Simulation summary

Q: What does r2SCAN give for PbSi4C5 (space group P3m1)?
A: The computed smallest direct gap is 1.198 eV.

Q: What does LAK give for cuprite-type Ag2O (ε_biax = -0.8% in the (001) plane)?
A: The computed smallest direct gap is 0.339 eV.
Experimentally, unstrained Ag2O (Pn-3m) has a band gap of 1.2 eV.